| formula | space group | case | method | remark | result |
|---|---|---|---|---|---|
| Ni2PdCo | No. 123 | (110)-oriented surface, 3.6 Å slab | GGA-PBEsol | - | density of electronic states g(E) within roughly 0.2 eV on either side of the Fermi level 1.410 states/eV per atom; max. atomic spin moment ms 1.955 Bohr magnetons |
| Co2C | Pnnm | (110) surface, 6.1 Å film | GGA-PBEsol | - | density of electronic states g(E) within roughly 0.2 eV on either side of the Fermi level 1.140 states/eV per atom; spin polarisation of the electronic states near the Fermi level -54.07 %; max. atomic spin moment ms 1.015 Bohr magnetons |
| Co2SrSb2 | No. 139 | (101)-oriented surface, 12.0 Å slab | GGA-PBEsol | - | density of electronic states g(E) within roughly 0.2 eV on either side of the Fermi level 0.827 states/eV per atom; spin polarisation of the electronic states near the Fermi level -4.16 %; max. atomic spin moment ms 0.643 Bohr magnetons |
| Pd8Cu2In | C2/m | (100) surface, 6.6 Å film | r²SCAN+SOC | - | density of electronic states g(E) within roughly 0.2 eV on either side of the Fermi level 0.846 states/eV per atom |
| Cu6Au5Ni | No. 65 | (010)-oriented surface, 11.7 Å slab | r²SCAN | doubtful | density of electronic states g(E) within roughly 0.2 eV on either side of the Fermi level 0.271 states/eV per atom |
| InIr2Zr | No. 139 | (100)-oriented surface, 6.4 Å slab | r²SCAN+D3(BJ)-ATM | - | density of electronic states g(E) within roughly 0.2 eV on either side of the Fermi level 0.788 states/eV per atom |
| CoPt2Ni | - | (100) film, about 9 Å thick ({110} on the underlying tetragonal axes), with Pd for the outermost Pt | HISS | - | density of electronic states g(E) within roughly 0.2 eV on either side of the Fermi level 0.195 states/eV per atom; spin polarisation of the electronic states near the Fermi level -9.23 %; max. atomic spin moment ms 2.602 Bohr magnetons |
| Ga5IrSc3 | No. 189 | (10-10)-oriented surface, 11.4 Å slab | r²SCAN | - | density of electronic states g(E) within roughly 0.2 eV on either side of the Fermi level 0.518 states/eV per atom |